Compound & Symmetry & Case & Functional & Remark & Relative decrease in lattice thermal conductivity κ$_{L}$ at room temperature [%] & Defect-induced thermal resistivity at room temperature [m K/kW] \\
\hline
4H-carborundum & P6$_{3}$mc & Li incorporated on the C sublattice (LiC), 4H structure, lithium relaxes away from the quasi-cubic carbon site to resemble an interstitial next to a vacancy, net charge -1, 1 × 10^20 defects/cm^3, ignoring scattering by free carriers, mean over all directions & HSE06 (partly with r2SCAN force constants) + T-matrix and Boltzmann transport & the same calculation in r2SCAN missed its lab check on dopants that give free carriers; the defect's scattering is probably a little low; from a small supercell, whose images affect the defect strongly & 55 & 2.6 \\
diamond (carbon) & - & substitutional Sb (SbC), charge state +1, free-carrier scattering neglected, defect concentration 1 × 10²⁰ cm⁻³ & PBEsol (partly with r2SCAN force constants) + T-matrix and Boltzmann transport & the same calculation in r2SCAN missed its lab check on dopants that give free carriers; from a small supercell, whose images affect the defect strongly & 80 & 1.7 \\
IGZO & R3m & Er incorporated on the Zn sublattice (ErZn), ordered host, defect charge +1, defect density 1E20/cm³, carrier scattering of phonons omitted, direction-averaged & HSE06 (partly with r2SCAN force constants) + T-matrix and Boltzmann transport & the same calculation in r2SCAN missed its lab check on dopants that give free carriers; the defect's scattering is probably a little low; the real, disordered material conducts heat much less well; probably a little high, from the phonon mesh & 26 & 14 \\
aluminium nitride & - & Ta incorporated on the Al sublattice (TaAl), charge state +2, free-carrier scattering neglected, defect concentration 1 × 10²⁰ cm⁻³, directionally averaged & HSE06 (partly with r2SCAN force constants) + T-matrix and Boltzmann transport & the same calculation in r2SCAN missed its lab check on dopants that give free carriers; the defect's scattering is probably a little low & 70 & 6.8 \\